Calculated properties

HfCl4 adsorbed on a full inhibitor layer of butanethiol (bound by BuSH → C4H9S* + ½ H2; 6.1 per nm²) on pristine W(110) (1.48 nm² cell, gas at 10 Pa) was studied in transition-state theory on rev-vdW-DF2//r2SCAN+rVV10 (remark: not checked against measurements; with estimated vibrations), where its log10 of the equilibrium fractional coverage by the intact molecule, ignoring reactions (250 °C) equals -10.7.

The reaction HfCp(OMe)3 → Hf(OMe)3* + C5H5* (HfCp(OMe)3 = (cyclopentadienyl)trimethoxohafnium) on bare (001) face of TiSi<sub>2</sub> in the C54 structure (Strukturbericht notation) (1.57 nm² cell) was studied in r2SCAN+rVV10 (remark: the saddle may be that of another motion; the slab has a lower form), where its Hf-C distance at the transition state (a bond that the reaction breaks, shortest of 5) equals 2.66 Å, its Hf-C distance at the transition state (a bond that the reaction breaks, longest of 5) equals 4.66 Å and its lower bound on the transition state's imaginary frequency equals 99 cm-1.

Within rev-vdW-DF2//r2SCAN+rVV10, H2 adsorbed on a full inhibitor layer of pivalic acid (bound by tBuCOOH → C5H9O2* + ½ H2; 3.9 per nm²) on clean TiN(100) (1.78 nm² cell) (remark: r2SCAN+rVV10 missed its lab check on layers' densities and losses; the reference surface relaxed to a lower form) is found to have a molecular adsorption energy (negative if bound) of -0.17 eV.

Within transition-state theory on ωB97M-V//r2SCAN+rVV10, the reaction O-H* + HfCl4 → O-HfCl3* + HCl on Si<sub>0.5</sub>Ge<sub>0.5</sub>(100) with OH on each dimer's Si and H on its Ge, on alternate sides of the row (1.22 nm² cell, gas at 10 Pa) (remark: r2SCAN+rVV10 missed its lab check on sticking probabilities; one random arrangement of the alloy) is found to have a Arrhenius activation energy of the reaction from the adsorbed state (250 °C) of 0.78 eV, a log10 of the rate constant of the reaction from the adsorbed state in s⁻¹ (250 °C) of 5.3, a log10 of the reverse rate constant in s⁻¹ (250 °C) of 8.7 and a log10 of the reaction probability per collision (250 °C) of -0.2.

The reaction [C4H9S]* + LaCp3 → C5H5* + [C4H9S]La(C5H5)2* (LaCp3 = tris(cyclopentadienyl)lanthanum) at a full inhibitor layer of butanethiol (bound by BuSH + OH* → C4H9S* + H2O; 3.3 per nm²) on a-HfO<sub>2</sub> slab with 6.7 surface OH per nm² (1.19 nm² cell) was studied in r2SCAN+rVV10 (remark: not checked against measurements; in the adsorbed product the ligand only bridges to the surface; one patch of a glass that a learned potential made), where its reaction energy (from the separated reactants to the adsorbed products) equals -0.54 eV.

Within r2SCAN+rVV10, the reaction [C7H5O2]* + MoO2Cl2 → Cl* + [C7H5O2]MoO2Cl at a full inhibitor layer of benzoic acid (bound by PhCOOH + OH* → C7H5O2* + H2O; 3.4 per nm²) on amorphous SiO2 with 4.1 OH per nm² (1.45 nm² cell) (remark: not checked against measurements; one patch of a glass that a learned potential made; the by-product is still bonded; the slab has a lower form) is found to have a reaction energy (from the separated reactants to an intermediate that still holds the by-product) of 0.50 eV.

The reaction HfCp2Me2 → C12H15Hf* + H* (by C-H scission; HfCp2Me2 = bis(cyclopentadienyl)dimethylhafnium) at a full inhibitor layer of 3-hexyne (bound by hexyne → C6H9* + ½ H2; 3.2 per nm²) on bare Ru(0001) (1.57 nm² cell, gas at 10 Pa) was studied in transition-state theory on rev-vdW-DF2//r2SCAN+rVV10 (remark: not checked against measurements; assumes that the H is carried off; the inhibitors move aside, over an unknown barrier; with estimated vibrations), where its log10 of the net rate per site in s⁻¹, ignoring competing reactions (150 °C) equals -28.5, its log10 of the net rate per site in s⁻¹, ignoring competing reactions (250 °C) equals -23.7 and its log10 of the net rate per site in s⁻¹, ignoring competing reactions (350 °C) equals -20.4.

Within optB88-vdW//r2SCAN+rVV10, a full inhibitor layer of aniline (bound by aniline + OH* → C6H6N* + H2O) on GaN(0001) with 0.75 ML OH + 0.25 ML H<sub>2</sub>O on the surface Ga atoms (1.05 nm² cell, 2.9 molecules per nm²) (remark: r2SCAN+rVV10 missed its lab check on layers' densities and losses; sensitive to the site; some protons have moved; the slab has a lower form; this layer may not form) is found to have a mean reaction energy per molecule of -0.04 eV.